{"formula": "rhombohedral Sc2NO", "sg": "R-3m", "case": "point defect W_Sc, 1 in 26", "xc": "r2SCAN+SOC", "substitution energy [eV]": 4.77}